{"compound": "Ba2LaTaO6", "space_group": "C2/m", "system": "(010) surface, 12.1 Å film", "method": "DFT-PBE", "electron affinity [eV]": 1.75}
{"compound": "(100)-oriented As₃Ga₂In surface", "space_group": "I4̄m2, No. 119", "system": "8.3 Å thin film", "method": "RPBE", "electron affinity [eV]": 3.60}
{"compound": "InSb", "system": "(110) film, about 9 Å thick", "method": "DFT-PBE", "electron affinity [eV]": 3.87}
{"compound": "(112̄0)-oriented hexagonal perovskite Cl₃CsMg surface", "system": "14.9 Å thin film", "method": "DFT-PBE", "electron affinity [eV]": 2.08}
{"compound": "ordered SnSe₀.₂₅S₀.₇₅", "space_group": "Pm, No. 6", "system": "nanosheet, 2 ML", "method": "rev-vdW-DF2", "remark": "doubtful", "electron affinity [eV]": 3.66}
{"compound": "(010)-oriented AlAs₃Ga₂ surface", "space_group": "Imm2, No. 44", "system": "18.1 Å thin film", "method": "HSE06@PBE", "electron affinity [eV]": 3.92}
{"compound": "MoS₄Se₂W₂", "space_group": "Cm, No. 8", "system": "nanosheet, 2 ML", "method": "rVV10", "remark": "doubtful", "electron affinity [eV]": 4.55}
{"compound": "zinc-blende AlAs", "space_group": "F-43m", "system": "(110) surface, 6.0 Å film", "method": "RPBE", "electron affinity [eV]": 4.98, "experiment": "AlAs (zincblende, F-43m): electron affinity 3.5 eV (298 K)"}
{"compound": "(112̄0)-oriented AlGaO₃ surface", "space_group": "R3c, No. 161", "system": "9.8 Å thin film", "method": "WC", "electron affinity [eV]": 4.85}
{"compound": "(001)-oriented ordered Ge₀.₅Si₀.₅O₂ surface", "space_group": "P2₁, No. 4", "system": "21.4 Å thin film", "method": "DFT-PBE", "electron affinity [eV]": 5.34}
{"compound": "TiSnS4", "space_group": "Imma", "system": "(110) surface, 7.5 Å film", "method": "DFT-PBE", "electron affinity [eV]": 5.44}
{"compound": "(010)-oriented Pb₂S₂SeSn surface", "space_group": "Cm, No. 8", "system": "4.3 Å thin film", "method": "DFT-r2SCAN", "electron affinity [eV]": 3.16}
{"compound": "PtTeS", "system": "sheet", "method": "DFT-PBEsol", "electron affinity [eV]": 4.42}
{"compound": "(010)-oriented AsGa₄PSb₂ surface", "space_group": "Cm, No. 8", "system": "4.1 Å thin film", "method": "DFT-PBEsol", "electron affinity [eV]": 3.80}
{"compound": "As₂CdSi", "system": "slab cut parallel to the (112̄0) plane, ≈8-Å-thick layer with the outermost As substituted by Bi, indices in the ordered crystal's lattice basis", "method": "DFT-PBE", "electron affinity [eV]": 4.15}
{"compound": "tetragonal OSn", "system": "nanosheet, 2 ML", "method": "rev-vdW-DF2", "electron affinity [eV]": 3.55, "experiment": "OSn (P4/nmm): electron affinity 3.8 eV (printed film about 4 nm thick, UPS)"}
{"compound": "arsenopyrite (AsFeS)", "system": "(010) surface, 11.2 Å thin film", "method": "DFT-PBE", "remark": "doubtful", "electron affinity [eV]": 4.67}
{"compound": "BiSbTe3", "space_group": "R3m", "system": "sheet, 1 layer", "method": "PBE+D3(BJ)", "remark": "doubtful", "electron affinity [eV]": 4.26}
{"compound": "O₂Zr", "system": "slab cut parallel to the (100) plane, t ≈ 10 Å, outermost O atoms replaced with Se", "method": "DFT-PBE", "electron affinity [eV]": 4.97}
{"compound": "(112̄0)-oriented InO₄ScZn surface", "space_group": "R3m, No. 160", "system": "8.6 Å thin film", "method": "DFT-PBEsol", "electron affinity [eV]": 3.73}
{"compound": "(112̄0)-oriented AsSbSnZn surface", "space_group": "R3m, No. 160", "system": "8.5 Å thin film", "method": "DFT-PBEsol", "electron affinity [eV]": 4.45}
{"compound": "(010)-oriented CLi surface", "space_group": "Immm, No. 71", "system": "7.2 Å thin film", "method": "PBEsol+D3", "electron affinity [eV]": 3.51}
{"compound": "hafnon (HfO₄Si)", "system": "(110) surface, 4.7 Å thin film", "method": "DFT-PBE", "electron affinity [eV]": 3.87}
{"compound": "(101̄0)-oriented wurtzite AsIn surface", "space_group": "P6₃mc, No. 186", "system": "14.9 Å thin film", "method": "HSE03", "electron affinity [eV]": 4.17, "experiment": "AsIn (cubic, F-43m): electron affinity 4.9 eV"}
{"compound": "(100)-oriented HfO₂ surface", "space_group": "P4₂/nmc, No. 137", "system": "10.8 Å thin film", "method": "HSE06@PBE", "electron affinity [eV]": 1.55, "experiment": "HfO2 (phase not stated): electron affinity 2.5 eV"}
{"compound": "beta-Si3N4", "space_group": "P63/m", "system": "(0001) surface, 5.8 Å film", "method": "DFT-PBE", "electron affinity [eV]": 3.85, "experiment": "Si3N4 (amorphous): electron affinity 2.1 eV"}
{"compound": "CdHgSeTe", "space_group": "R3m", "system": "(11-20) surface, 8.9 Å film", "method": "DFT-PBE", "electron affinity [eV]": 4.39}
{"compound": "ordered WTe₁.₅S₀.₅", "space_group": "Cm, No. 8", "system": "nanosheet, 1-layer slab", "method": "HSE06@PBE", "electron affinity [eV]": 3.34}
{"compound": "(100)-oriented Ca₂MgPb₂Sr surface", "space_group": "Pmn2₁, No. 31", "system": "5.1 Å thin film", "method": "DFT-PBE", "electron affinity [eV]": 2.47}
{"compound": "(010)-oriented ordered GeS₀.₅Te₀.₅ surface", "space_group": "Cm, No. 8", "system": "6.0 Å thin film", "method": "DFT-HSE06", "electron affinity [eV]": 4.04}
{"compound": "GaInSeTe", "system": "nanosheet", "method": "DFT (LDA)", "remark": "doubtful", "electron affinity [eV]": 4.87}
{"compound": "θ-Al2O3", "space_group": "C2/m", "system": "(100) surface, 11.5 Å film", "method": "DFT-PBE", "electron affinity [eV]": 2.56, "experiment": "Al2O3 (amorphous): electron affinity 3 eV"}